DFT results

HSE06 hybrid DFT run on BaAu2SiSe4 (space group C2221), carriers: electrons finished: effective mass m* of electrons along the axis of smallest mass from the HSE06 hybrid functional = 0.27 mₑ, HSE06 conduction-band effective mass in the heavy-mass direction = 0.49 mₑ, assured m*_DOS,e (HSE06) = 0.32 mₑ, electron Fermi-surface complexity factor calculated with the HSE06 hybrid functional = 1, assured electron complexity factor (HSE06) = 1, HSE06 minimum direct CB1–CB2 splitting near the CBM = 0.91 eV
HSE06 hybrid DFT run on Cd2SnSiP4 (space group I-4), carriers: electrons finished: effective mass m* of electrons along the axis of smallest mass from the HSE06 hybrid functional = 0.14 mₑ, HSE06 conduction-band effective mass in the heavy-mass direction = 0.21 mₑ, assured m*_DOS,e (HSE06) = 0.15 mₑ, electron Fermi-surface complexity factor calculated with the HSE06 hybrid functional = 0.9, assured electron complexity factor (HSE06) = 0.9, HSE06 minimum direct CB1–CB2 splitting near the CBM = 0.22 eV
HSE06 hybrid DFT run on Ag2ZnSiTe4 (space group I-4), carriers: electrons finished: effective mass m* of electrons along the axis of smallest mass from the HSE06 hybrid functional = 0.13 mₑ, HSE06 conduction-band effective mass in the heavy-mass direction = 0.14 mₑ, assured m*_DOS,e (HSE06) = 0.13 mₑ, electron Fermi-surface complexity factor calculated with the HSE06 hybrid functional = 0.9, assured electron complexity factor (HSE06) = 0.9, HSE06 minimum direct CB1–CB2 splitting near the CBM = 0.84 eV
HSE06 hybrid DFT run on rock salt PbTe (space group No. 225), carriers: electrons finished: effective mass m* of electrons along the axis of smallest mass from the HSE06 hybrid functional = 0.05 mₑ, HSE06 conduction-band effective mass in the heavy-mass direction = 0.05 mₑ, assured m*_DOS,e (HSE06) = 0.14 mₑ, electron Fermi-surface complexity factor calculated with the HSE06 hybrid functional = 5.3, assured electron complexity factor (HSE06) = 5.3, HSE06 minimum direct CB1–CB2 splitting near the CBM = 1.33 eV
HSE06 hybrid DFT run on Ba3La4O9 (space group R3), carriers: electrons finished: effective mass m* of electrons along the axis of smallest mass from the HSE06 hybrid functional = 0.53 mₑ, HSE06 conduction-band effective mass in the heavy-mass direction = 0.63 mₑ, assured m*_DOS,e (HSE06) = 0.57 mₑ, electron Fermi-surface complexity factor calculated with the HSE06 hybrid functional = 0.9, assured electron complexity factor (HSE06) = 0.9, HSE06 minimum direct CB1–CB2 splitting near the CBM = 1.06 eV
HSE06 hybrid DFT run on Ge1 In1 Se1 (space group No. 166), carriers: electrons finished: effective mass m* of electrons along the axis of smallest mass from the HSE06 hybrid functional = 0.08 mₑ, HSE06 conduction-band effective mass in the heavy-mass direction = 0.08 mₑ, assured m*_DOS,e (HSE06) = 0.08 mₑ, electron Fermi-surface complexity factor calculated with the HSE06 hybrid functional = 0.9, assured electron complexity factor (HSE06) = 0.9, HSE06 minimum direct CB1–CB2 splitting near the CBM = 0.87 eV
HSE06 hybrid DFT run on Ag2 Ge1 S4 Zn1 (space group No. 7), carriers: electrons finished: effective mass m* of electrons along the axis of smallest mass from the HSE06 hybrid functional = 0.20 mₑ, HSE06 conduction-band effective mass in the heavy-mass direction = 0.23 mₑ, assured m*_DOS,e (HSE06) = 0.21 mₑ, electron Fermi-surface complexity factor calculated with the HSE06 hybrid functional = 0.9, assured electron complexity factor (HSE06) = 0.9, HSE06 minimum direct CB1–CB2 splitting near the CBM = 0.89 eV
HSE06 hybrid DFT run on AgAl3As2Te2 (space group P-4m2), carriers: electrons finished: effective mass m* of electrons along the axis of smallest mass from the HSE06 hybrid functional = 0.28 mₑ, HSE06 conduction-band effective mass in the heavy-mass direction = 14.87 mₑ, assured m*_DOS,e (HSE06) = 0.75 mₑ, electron Fermi-surface complexity factor calculated with the HSE06 hybrid functional = 2.5, assured electron complexity factor (HSE06) = 2.5, HSE06 minimum direct CB1–CB2 splitting near the CBM = 0.10 eV